When D022 NbPd3 (+1.6% (100) biaxial strain, out-of-plane dimension fixed) is calculated with r2SCAN, the density of states within about 0.2 eV of the Fermi level is 0.469 states/eV per atom, the mean Fermi velocity is 4.644 10⁵ m/s, the energy relative to the unstrained cell is 10.68 meV/atom and the mean in-plane stress, positive in tension is 6.836 GPa.
We ran PW91 on NbCo (Pm-3m) and found that its density of states within about 0.2 eV of the Fermi level is 0.850 states/eV per atom, its mean Fermi velocity is 3.507 10⁵ m/s, its spin polarisation near the Fermi level is 18.53 % and its largest spin moment on one atom is 1.372 μB.